Calculated properties

[LDA] MgPbO2 (space group Amm2): average electron effective mass = 0.41 m_0
[WC] orthorhombic TiGeO4 (space group Pmmm), -1% uniaxial deformation along [100]: average electron effective mass = 0.48 m_0
[PBE] rhombohedral ordered In0.5Al0.5P (space group R3m), +2% (0001) biaxial strain: average electron effective mass = 0.11 m_0
[PBEsol] monoclinic Sb2O5 (space group P2_1/c) (remark: doubtful: this method may have relaxed the cell to another structure than the given one): average electron effective mass = 0.20 m_0
[PBE] SnCO4 (space group C2/m): average electron effective mass = 0.51 m_0
[PBEsol] cubic GeAsO3 (space group Fm-3m): average electron effective mass = 0.25 m_0
[PBEsol] trigonal MgZnPI (space group P3m1): average electron effective mass = 0.19 m_0
[PBEsol] Ge2SSe, sheet (remark: doubtful): average electron effective mass = 0.15 m_0
[LAK] tetragonal barium lead hafnium oxide Ba2PbHf3O9 (space group P4/mmm), pressurized to 5 GPa: average electron effective mass = 0.87 m_0
[PBE] orthorhombic ordered PbHf0.5Ti0.5S3 (space group Pmm2), pressurized to 4 GPa (remark: doubtful): average electron effective mass = 0.43 m_0
[PBE] rhombohedral aluminum gallium oxide AlGaO3 (space group R3c): average electron effective mass = 0.32 m_0
[PBE+D3(BJ)] orthorhombic PTaF8 (space group Cmmm) (remark: doubtful): average electron effective mass = 6.91 m_0